First-principles data

CH₃CHCH₂ on Ru(0001) | detailed balance with unit sticking on r²SCAN+rVV10//rev-vdW-DF2 (remark: the same calculation in rev-vdW-DF2 missed its lab check on binding energies) | log10 of the desorption rate constant in s⁻¹ (200 °C): -1.1 | log10 of the desorption rate constant in s⁻¹ (300 °C): 2.2 | log10 of the desorption rate constant in s⁻¹ (400 °C): 4.4
adsorbed NH₃ on the Ni-terminated (100) surface of δ-Ni₂Si (axis convention b < a < c) | detailed balance with unit sticking on optB88-vdW//rev-vdW-DF2 (remark: the same calculation in rev-vdW-DF2 missed its lab check on binding energies) | log10 of the desorption rate constant in s⁻¹ (200 °C): 3.3 | log10 of the desorption rate constant in s⁻¹ (300 °C): 5.3 | log10 of the desorption rate constant in s⁻¹ (400 °C): 6.7